{"formula": "YCr4Cm3O12", "sg": "Pm, #6", "xc": "r²SCAN+U", "average Bader volume of Y [Å³]": 12.2, "average Bader volume of Cr [Å³]": 7.4, "average Bader volume of Cm [Å³]": 16.0, "average Bader volume of O [Å³]": 11.4}
{"formula": "LaRhAuGe2", "sg": "P4/nmm, #129", "xc": "DFT-r2SCAN", "average Bader volume of La [Å³]": 21.4, "average Bader volume of Rh [Å³]": 20.3, "average Bader volume of Au [Å³]": 22.5, "average Bader volume of Ge [Å³]": 17.3}
{"formula": "Hf4Co2Ga5", "sg": "P2/m, #10", "xc": "DFT-r2SCAN", "average Bader volume of Hf [Å³]": 14.6, "average Bader volume of Co [Å³]": 15.5, "average Bader volume of Ga [Å³]": 19.1}
{"formula": "Hf3SnC", "sg": "Cmcm, #63", "xc": "DFT-r2SCAN", "average Bader volume of Hf [Å³]": 15.8, "average Bader volume of Sn [Å³]": 29.1, "average Bader volume of C [Å³]": 14.5}
{"formula": "C14H17N3O4", "sg": "P-1", "xc": "r²SCAN+rVV10", "average Bader volume of C [Å³]": 9.4, "average Bader volume of H [Å³]": 4.7, "average Bader volume of O [Å³]": 17.2, "average Bader volume of N [Å³]": 13.6}
{"formula": "Fe2Pd2Au", "sg": "C2/m, #12", "xc": "DFT-r2SCAN", "average Bader volume of Fe [Å³]": 10.9, "average Bader volume of Pd [Å³]": 16.2, "average Bader volume of Au [Å³]": 18.7}
{"formula": "Rb2Na3InBr6", "sg": "C2/m, #12", "xc": "r²SCAN+rVV10", "average Bader volume of Rb [Å³]": 28.0, "average Bader volume of Na [Å³]": 9.9, "average Bader volume of In [Å³]": 32.3, "average Bader volume of Br [Å³]": 43.3}
{"formula": "matlockite-type EuOCl", "xc": "DFT-r2SCAN", "average Bader volume of Eu [Å³]": 15.7, "average Bader volume of O [Å³]": 12.2, "average Bader volume of Cl [Å³]": 25.5}
{"formula": "LaMoON2", "sg": "P2_1/c, #14", "xc": "DFT-r2SCAN", "average Bader volume of La [Å³]": 17.8, "average Bader volume of Mo [Å³]": 9.7, "average Bader volume of O [Å³]": 11.6, "average Bader volume of N [Å³]": 12.3}
{"formula": "MoPd2Pt", "sg": "I4/mmm", "xc": "DFT-r2SCAN", "average Bader volume of Mo [Å³]": 13.1, "average Bader volume of Pd [Å³]": 14.7, "average Bader volume of Pt [Å³]": 17.3}
{"formula": "K2U2HfS6", "sg": "C2/m, #12", "xc": "r²SCAN+rVV10", "average Bader volume of K [Å³]": 21.7, "average Bader volume of U [Å³]": 21.0, "average Bader volume of Hf [Å³]": 12.8, "average Bader volume of S [Å³]": 32.4}
{"formula": "Si2O3Cl2", "sg": "R-3, #148", "xc": "r²SCAN+rVV10", "average Bader volume of Si [Å³]": 3.0, "average Bader volume of O [Å³]": 17.8, "average Bader volume of Cl [Å³]": 36.0}
{"formula": "Pr3CCl5", "sg": "C2/c, #15", "xc": "r²SCAN+rVV10", "average Bader volume of Pr [Å³]": 20.6, "average Bader volume of C [Å³]": 21.9, "average Bader volume of Cl [Å³]": 30.3}
{"formula": "CaAgCu2F8", "sg": "I-4", "xc": "r²SCAN+U", "average Bader volume of Ag [Å³]": 14.0, "average Bader volume of Ca [Å³]": 11.2, "average Bader volume of Cu [Å³]": 11.2, "average Bader volume of F [Å³]": 13.2}
{"formula": "BaGaB4O8(OH)·H2O", "sg": "P-1", "xc": "DFT-r2SCAN", "average Bader volume of Ba [Å³]": 24.0, "average Bader volume of Ga [Å³]": 7.9, "average Bader volume of H [Å³]": 2.1, "average Bader volume of B [Å³]": 1.5, "average Bader volume of O [Å³]": 15.9}
{"formula": "Sr2CaRh2", "sg": "Immm, #71", "xc": "DFT-r2SCAN", "average Bader volume of Sr [Å³]": 21.5, "average Bader volume of Ca [Å³]": 16.4, "average Bader volume of Rh [Å³]": 37.0}